compound	symmetry	system	functional	remark	result
θ-aluminium oxide	-	migration of the Sc_Al–V_Al pair, triply negative	DFT-HSE06	this method missed its lab check	migration energy barrier in the [0 1 0] direction 2.53 eV
zircon-type ZrSiO4	-	migration of the N_O–V_O pair, singly negative	DFT-HSE06	At the highest saddle the closed shell isn't the lowest electronic state	3D migration energy barrier E_m 4.21 eV; highest transition-state energy among solute hops 4.14 eV
monoclinic hafnium dioxide	-	Co interstitial migration, doubly positive, unpaired electrons: 1	DFT-HSE06	If the spin changes on the way, to 3 unpaired electrons, the barrier in r2SCAN could be as low as 3.10 eV; If the spin changes on the way, to 3 unpaired electrons, the barrier in HSE06 could be as low as 2.89 eV; In earlier runs, with structures that HSE06 relaxed itself, its barrier was 3.42 eV, so r2SCAN's may not suit this or the later methods; this method missed its lab check	migration energy barrier in the [1 0 1] direction 3.52 eV
tetragonal stannous oxide	-	B interstitial migration, singly positive	DFT-r2SCAN	r2SCAN's barrier changed by +0.57 eV from the smaller supercell to the larger, so it may not be converged in the cell's size	migration barrier within the (0 0 1) plane 1.33 eV; upper-bound migration barrier for 3D percolation 3.27 eV
ordered Hf0.5Zr0.5S3	#6	S interstitial migration, path: the easiest	r2SCAN+rVV10 on a learned potential's paths	-	E_m 0.63 eV
β-gallia	-	migration of the Zr_Ga–V_Ga pair, doubly negative	RPA+ on HSE06's orbitals	r2SCAN's barrier changed by -0.36 eV from the smaller supercell to the larger, so it may not be converged in the cell's size; r2SCAN's value in the smaller cell, where this and the later corrections are taken, differs from the larger cell's by 0.36 eV; this method missed its lab check	migration energy barrier in the [0 1 0] direction 2.25 eV
bulk 2H-tungsten disulphide	-	Li interstitial migration, singly positive	RPA+ on r2SCAN's orbitals	this method missed its lab check	migration energy within the (0 0 1) plane 0.58 eV
wurtzite gallium(III) nitride	-	Ga diffusion via vacancies, triply negative	CCSD(T) embedded in RPA+	not checked against measurements	migration energy for a single jump over the second-shortest distance (3.18 Å) 2.13 eV
NaLiCdBr4	#74	Li diffusion via vacancies, ion charge: 1, path: the easiest	r2SCAN+rVV10 on a learned potential's paths	-	E_m 0.20 eV
3C-silicon carbide	-	migration of the S_Si–V_Si pair, net charge 0, unpaired electrons: 2	RPA+ on HSE06's orbitals	HSE06's own value at that k-point differs by 0.31 eV from that with the cell's usual sampling, so the defect's levels disperse or its state differs; The program warned of lost_moment; this method missed its lab check	energy barrier for migration in three dimensions 4.89 eV
rhombohedral yttrium oxyfluoride	-	Y diffusion via vacancies, triply negative	DFT-r2SCAN	not checked against measurements	migration energy for a single jump over the second-shortest distance (3.80 Å) 3.40 eV
Ti7TaC8	#225	C interstitial migration, path: the easiest	r2SCAN on a learned potential's paths	-	E_m 0.64 eV
zinc-blende ZnSe	-	Ti interstitial migration, singly positive, unpaired electrons: 3	DFT-HSE06	The search reached its limit of time before it had tried every likely hop, so a lower path is likelier than usual; If the spin changes on the way, to 1 unpaired electrons, the barrier in r2SCAN could be as low as 1.28 eV; In earlier runs, with structures that HSE06 relaxed itself, its barrier was 1.68 eV, so r2SCAN's may not suit this or the later methods; this method missed its lab check	energy barrier for migration in three dimensions 1.50 eV
La2O3	P-3m1	W migration by the interstitial mechanism, hexagonal, charge +2	DFT-HSE06	-	migration barrier within the (0 0 1) plane 2.09 eV
ordered ferroelectric Hf0.5Zr0.5O2	-	Cu interstitial migration, doubly positive, unpaired electrons: 1	DFT-r2SCAN	this method missed its lab check	migration energy barrier in the [1 0 0] direction 1.84 eV
monoclinic zirconium oxide	-	Zr diffusion via vacancies, net charge -4	CCSD(T) embedded in RPA+	not checked against measurements	migration energy for a single jump over the second-shortest distance (3.44 Å) 3.01 eV
dreyerite (bismuth orthovanadate)	-	O interstitial migration, path: the easiest	HSE06 on a learned potential's paths	-	E_m 1.44 eV
La3YO6	#148	O interstitial migration, ion charge: -2, path: the easiest	r2SCAN on a learned potential's paths	-	E_m 1.12 eV
Bi2SeS2	#71	Bi interstitial migration, ion charge: 3, path: the easiest	r2SCAN+rVV10 on a learned potential's paths	-	E_m 0.37 eV
bulk 2H-molybdenum(IV) sulfide	-	Pd interstitial migration, net charge 0	DFT-r2SCAN	-	migration barrier within the (0 0 1) plane 0.59 eV
MgO	Fm-3m	Be migration by the vacancy mechanism, rock-salt, on Mg's site, paired with a vacancy of Mg, charge -2	DFT-HSE06	-	3D migration energy barrier E_m 1.91 eV; highest transition-state energy among solute hops 0.36 eV
La2NiGa10	#139	Ga interstitial migration, path: the easiest	r2SCAN on a learned potential's paths	-	E_m 0.64 eV
zircon-type hafnium orthosilicate	-	He interstitial migration, net charge 0	RPA+ on r2SCAN's orbitals	this method missed its lab check	migration energy barrier in the [0 0 1] direction 0.06 eV
tetragonal strontium titanium oxide	-	Ag interstitial migration, doubly positive, unpaired electrons: 1	RPA+ on HSE06's orbitals	this method missed its lab check	energy barrier for migration in three dimensions 2.13 eV
AlAs	-	Au migration by the interstitial mechanism, zinc-blende, charge -1	RPA+ on HSE06's orbitals	-	energy barrier for migration in three dimensions 0.75 eV
La2IrAg	#11	La diffusion via vacancies, path: the easiest	r2SCAN on a learned potential's paths	-	E_m 0.79 eV
bcc molybdenum	-	migration of the Mn_Mo–V_Mo pair	DFT-r2SCAN	-	3D migration energy barrier E_m 1.48 eV; highest transition-state energy among solute hops 0.93 eV; E_a for diffusion 4.47 eV; energy required to form a vacancy 3.07 eV; binding energy between a solute atom and a vacancy (positive if favourable) 0.08 eV
SnO2	P42/mnm	W migration by the vacancy mechanism, rutile, on Sn's site, paired with a vacancy of Sn, charge -2	DFT-r2SCAN	-	energy barrier for migration along [0 0 1] 3.88 eV; highest transition-state energy among solute hops 3.60 eV; upper-bound migration barrier for 3D percolation 5.66 eV
TiO2	-	Cu migration by the interstitial mechanism, rutile, charge +2, unpaired electrons: 1	RPA+ on HSE06's orbitals	this method missed its lab check	migration energy barrier in the [0 0 1] direction 0.27 eV
ZnO	P63mc	Be migration by the vacancy mechanism, wurtzite, on Zn's site, paired with a vacancy of Zn, charge -2	DFT-HSE06	-	3D migration energy barrier E_m 1.65 eV; highest transition-state energy among solute hops 1.65 eV
zinc-blende boron arsenide	-	Hf interstitial migration, doubly positive	DFT-HSE06	r2SCAN's value in the smaller cell, where this and the later corrections are taken, differs from the larger cell's by 0.24 eV; this method missed its lab check	energy barrier for migration in three dimensions 2.42 eV
zinc-blende gallium(III) phosphide	-	Be interstitial migration, doubly positive	DFT-HSE06	-	energy barrier for migration in three dimensions 0.98 eV